First-principles data

Compound	Case	Functional	Remark	Effective coordination number of Ti	Largest displacement of Ti from its ideal site [Å]	Mean bond length of Mg [Å]	Shortest bond of Mg [Å]	Effective coordination number of Mg	Largest displacement of Mg from its ideal site [Å]
perovskite BaTiO3 supercell of 8 formula units with 1 Ti replaced by Mg and 1 O removed	energetically most favorable arrangement found, stress-free monoclinic cell (Cm)	r2SCAN+rVV10	not checked against measurements	5.2	0.19	2.043	1.954	4.9	0.16